Calculated properties

Formula	Symmetry	Functional	Volume per atom [Å³/atom]
Pt2HfSe6	C2/m, monoclinic	r2SCAN+D3(BJ)	23.3